Q: What does HISS give for a Si vacancy near the interface of Si4O5N2 on Si(001) (0.6 Å into the Si from interface 2, at a site bonded to 2 O + 2 Si) (remark: one site in one model; shallow levels aren't counted; a nearby site is lower; a lower state of another sort isn't counted; the defect moves or rebonds away from this site; includes a wider rearrangement of the stack; its rebonding leaves an atom further out short of a bond)?
A: The equilibrium trap charge state with E<sub>F</sub> at E<sub>v</sub> of Si is 0.00 e.

Task: estimate the r2SCAN meta-GGA result for the H interstitial near the interfaces of a HfO<sub>2</sub>/SiO<sub>2</sub>/Si(110) gate stack (1.8 Å into the amorphous SiO2 from interface 1, the upper (110) face of Si against SiO2, bonded to 1 O at charge +1, bonded to 1 Hf + 1 Si at charge -1) (remark: one site in one model; shallow levels aren't counted; its depth differs with its charge).
Answer: equilibrium trap charge state with E<sub>F</sub> at E<sub>v</sub> of Si 1 e and stable charge state at the Si CBM -1 e